r2SCAN meta-GGA predicts that RuIr3Ga4 [Im-3m] has a density of 14.46 g/cm³, a mean distance to the nearest neighbour of 2.613 Å, a lattice constant a of 6.034 Å, a mean distance from Ir to its 8 nearest neighbours of 2.613 Å and a mean distance from Ru to its 8 nearest neighbours of 2.613 Å.

r2SCAN meta-GGA predicts that Cs2Sn2Cl5I [Amm2] (+2% biaxial strain in the (001) plane) (remark: without LO-TO splitting) has a top optical phonon of 267 cm-1.

DFT (PBEsol) gives Y2Ag2Te [P-6m2] an elastic constant C33 of 78.57 GPa, an elastic constant C44 of 11.02 GPa, a Poisson's ratio (Hill average) of 0.420, a longitudinal speed of sound in a polycrystal of 3.550 km/s, a transverse speed of sound in a polycrystal of 1.319 km/s and an elastic Debye temperature of 151.4 K.

GFN1-xTB (tight binding) gives Pb3CdSe4 [C2/m] (-2.25% biaxial strain in the (010) plane) a volume of 25.0 Å³/atom.

GW (G₀W₀@PBEsol) gives YNaSSe [Cmm2] (on the lattice of YAgSSe) a computed band gap of 3.18 eV.

r2SCAN meta-GGA gives Sc2BiSe [R-3m] an energy of formation of -1.30 eV/atom.

HSE06 hybrid DFT gives Cu2In [Cmcm] (+1% biaxial strain in the (001) plane) a lowest optical phonon at the zone centre (negative if imaginary) of 69.63 cm⁻¹.

r2SCAN meta-GGA predicts that BaHfV2O8 [P-3m1] has a computed band gap of 3.54 eV.